crystal; space group; system; method; remark; ΔE_sub [eV]
cubic Pt3Co; No. 221; vanadium substitutional on cobalt, site fraction 1/8; GGA-PBEsol; doubtful; -1.73
β-YbLaS3; -; strontium substitutional on lanthanum (Sr_La), site fraction 1/6; GGA-PBEsol; -; 2.04
tetragonal Sn7Ir5; No. 107; indium substitutional on tin (In_Sn) (site 1 of 3), site fraction 1/21; r2SCAN+SOC; doubtful: it includes the strain energy of another functional's geometry; 0.20
hexagonal Bi2PtSr6; No. 189; potassium substitutional on strontium (K_Sr) (11-fold site), site fraction 1/18; rMS-RPBEl; doubtful: it includes the strain energy of another functional's geometry; 0.63
ScTi2Al4; I4/mmm; Hf substituting for Ti, 1 in 8; GGA-PBEsol; -; 0.30
In2BAs3; P3m1; Cd substituting for In (site 4 of 4), 1 in 16; PET-OMat-S (machine-learned potential); -; 0.40
tetragonal InTe; -; calcium substitutional on indium (Ca_In) (10-fold site), site fraction 1/16; r²SCAN; doubtful: the cell's symmetry or starting geometry may have kept it from a lower structure; -2.24
YPtAg2; I4/mmm; Cu substituting for Ag, 1 in 18; r²SCAN; -; 0.29
half-Heusler TiPtGe; F-43m; Ir substituting for Ge, 1 in 8; vdW-DF-C09; doubtful: it includes the strain energy of another functional's geometry; 3.49
orthorhombic Cd2GeAs4; No. 62; manganese substitutional on cadmium (Mn_Cd), site fraction 1/8; PET-OMat-S (machine-learned potential); -; 0.60
L21 Co2MnGe; -; indium substitutional on germanium (In_Ge), site fraction 1/8; r²SCAN; -; 1.35
tetragonal AgPd4La2Si3; No. 115; gold substitutional on palladium (Au_Pd) (site 2 of 3), site fraction 1/16; PET-OMat-S (machine-learned potential); -; 0.57
Co5Al4Ge; P4/mmm; Ni substituting for Co (site 2 of 3), 1 in 20; MACE-MPA-0 (machine-learned potential); -; 0.00
cubic Zn7Pd; No. 225; cobalt substitutional on palladium (Co_Pd), site fraction 1/4; MS1; doubtful: it includes the strain energy of another functional's geometry; 1.19
monoclinic Zn5RhY6; No. 12; gallium substitutional on zinc (Ga_Zn) (next to 8 Y and 6 Zn), site fraction 1/15; r2SCAN+D3(BJ); -; -0.68
rhombohedral Al7Cu2Y2Ca; No. 166; cadmium substitutional on aluminum (Cd_Al) (6-fold site), site fraction 1/28; r²SCAN; -; 0.60
TaNi4Cu; F-43m; Pd substituting for Ni, 1 in 16; GGA-PBEsol; -; 0.52
TiAl3-type InPd3; -; germanium substitutional on indium (Ge_In), site fraction 1/8; PET-MAD-S 1.6 (machine-learned potential); -; 0.58
trigonal TiSi2; No. 153; manganese substitutional on titanium (Mn_Ti), site fraction 1/9; HSE06; -; 2.80
monoclinic InSc6YN8; No. 12; silicon substitutional on nitrogen (Si_N) (next to 4 Sc and 2 Y), site fraction 1/16; r2SCAN+rVV10; -; 7.72
2H-AlCuO2; -; bismuth substitutional on copper (Bi_Cu), site fraction 1/8; r²SCAN; -; 1.51
cubic Ir7Mn4Ge6; No. 229; silver substitutional on iridium (Ag_Ir) (6-fold site), site fraction 1/14; GGA-PBEsol; not the ground state; 2.14
rhombohedral NbKO3; No. 160; tantalum substitutional on potassium (Ta_K), site fraction 1/7; PET-OMat-S (machine-learned potential); -; 2.37
tetragonal AgNiCo2; No. 123; aluminum substitutional on nickel (Al_Ni), site fraction 1/8; PET-OMat-S (machine-learned potential); -; -0.98